r2SCAN run on Hf3Ta2SbN6 in P3m1 finished: cell volume per atom = 12.1 Å³ per atom
rev-vdW-DF2 run on Pt3NiTe8 in #166 finished: cell volume per atom = 26.1 Å³ per atom